First-principles data

We ran optB86b-vdW on a two-layer HfSSe-on-GaSe stack in AbbA CbA order, S-Hf-Se from the bottom within HfSSe (registry given bottom first, anions in caps, strained to a shared lattice constant a) (remark: not checked against measurements) and found that its electrostatic potential step (vacuum above minus below) is -42.1 mV, its interlayer shear mode of rigid layers is 14.3 cm-1 and its interlayer breathing mode of rigid layers is 26.9 cm-1.
When Ir(100) with adsorbed SiH is calculated with rev-vdW-DF2 (remark: this method missed its lab check), the formation energy (against SiH4(g) and H2(g)) is -2.98 eV.
We ran rev-vdW-DF2 on the surface step AlH3Cl* + ZrCl3* → ZrHCl3* + AlH2Cl* at the Al-terminated (110) facet of D0_23-type ZrAl3 (remark: this method puts whole depositions too far uphill) and found that its reaction energy (each species adsorbed separately) is -0.83 eV.
We ran r2SCAN+rVV10//rev-vdW-DF2 on the reaction Mo((CH3)3CN)2Cl2* → Mo((CH3)3CN)Cl2* + (CH3)3CN* on Mo(110) precovered with 9.1 CO per nm² (1.75 nm² cell) (remark: the same calculation in rev-vdW-DF2 missed its lab check on clean surfaces' barriers; the barrier may be far too high, as the path may not begin at the reactant's lowest pose; the surface itself rearranges; the layer rearranges into a higher form than its reference, and a lower one may exist; the clean surface was searched harder than the layer; only an estimate, as no saddle converged) and found that its energy of the transition state less that on the clean surface, both relative to the gas is 4.44 eV.